Computed values

CaSe2 (C2/c)
functional: r²SCAN+rVV10
shear elastic modulus: 22.2 GPa
Young's modulus E: 57.4 GPa
ν: 0.29
crystallographic density Dx: 4.31 g/cc
bulk modulus: 44.6 GPa
universal anisotropy index (5G_V/GR + KV/KR − 6): 1.8

HfFeB4 (Pbam)
functional: r²SCAN
density of states at the Fermi level: 0.25 per eV per atom

Ce2TaReN6 (P21/c)
functional: r²SCAN
total DOS at the Fermi energy calculated with SOC: 0.59 per eV per atom

intermetallic LaHfCu (P4/nmm, no. 129)
functional: r²SCAN
La 5d orbital occupancy per atom: 2.4
lanthanum 5d band centre (filled states only, Fermi level at zero): -1.19 eV
La 4f orbital occupancy per atom: 0.1
lanthanum 4f band centre (filled states only, Fermi level at zero): -1.00 eV
Hf 5d orbital occupancy per atom: 3.1
hafnium 5d band centre (filled states only, Fermi level at zero): -1.82 eV

Sr2MnO3F (P4/nmm)
functional: r²SCAN+U
electron effective mass in the ab plane: 0.89 mₑ

Fr3K(TeO3)2 (P-3m1)
functional: r²SCAN
r2SCAN gap without SOC: 3.75 eV

intermetallic Ba₂PdAu (P4/mmm, no. 123)
functional: r²SCAN
plasma frequency: 3.99 eV
√⟨v_F²⟩: 5.87 ×10⁵ m/s
ρλ: 19.7 ×10⁻¹⁶ Ω m²
lowest free-carrier plasma energy: 3.70 eV
maximum plasma frequency: 4.12 eV
electrical resistivity times electron mean free path (ρ·λ) for transport along the best axis: 18.0 ×10⁻¹⁶ Ω m²

lithium cerium yttrium selenide Li₃CeY₂Se₆ (C2/m, no. 12)
functional: r²SCAN
formation energy from the elements: -1.95 eV atom⁻¹

Pd4In3Sn (Im-3m)
functional: r²SCAN
EFG Vzz (Pd): 0.74 ×10²¹ V/m²
EFG asymmetry parameter η at the Pd site: 0.00
absolute value of eQV_zz/h at the palladium nucleus: 11.9 MHz
highest Pd NQR frequency: 3.56 MHz
EFG Vzz (In): 2.77 ×10²¹ V/m²
EFG asymmetry parameter η at the In site: 0.00

Tl3HoSc2Te6 (C2/m)
functional: r²SCAN+rVV10 shifted to the HSE06 gap
remark: 4f levels left out
calculated absorption threshold measured from the band-gap energy: 1.10 eV
direct absorption edge (α = 10 μm⁻¹): 2.29 eV
absorption coefficient at 589 nm from direct transitions: 2.1 per μm
limiting efficiency of a 0.5-micrometre-thick solar cell based on the direct absorption spectrum: 8.1 %

intermetallic Ag₃Au₃Sn₂ (C2/m, no. 12)
functional: r²SCAN
lightness (L*): 87
CIE 1976 a* coordinate: 0.00
CIE 1976 b* coordinate: 1
chroma C*: 1

bismuth iridium oxide Bi₄Ir₂O₁₁ (P1̄, no. 2)
functional: r²SCAN
formation energy from the elements: -1.11 eV atom⁻¹